Within RPBE, As diffusion along the Σ11 (113)[1-10] symmetric tilt grain boundary in fcc Ir (remark: the same calculation in r2SCAN missed its lab check) is found to have a Q = E_f + Em along [1-10] (E_f = 0 if no defect must form) of 2.37 eV.
Re diffusion in bulk hcp Ru was studied in PBEsol (remark: the same calculation in r2SCAN missed its lab check), where its Q = E_f + Em (E_f = 0 if no defect must form) equals 5.60 eV.
B diffusion along the Σ3 (111)[1-10] symmetric tilt grain boundary in fcc Rh was studied in PBEsol (remark: the same calculation in r2SCAN missed its lab check), where its Q = E_f + Em along [1-10] (E_f = 0 if no defect must form) equals 1.81 eV, its Q = E_f + Em along [11-2] (E_f = 0 if no defect must form) equals 1.81 eV, its activation energy in the easiest direction minus the bulk value equals -0.50 eV and its ΔQ + E_seg for the direction of lowest activation energy, with ΔQ = Qgb − Q_bulk equals -0.50 eV.
Within PBEsol, lattice diffusion of P in Mo (remark: the same calculation in r2SCAN missed its lab check) is found to have a Q = E_f + Em (E_f = 0 if no defect must form) of 3.91 eV.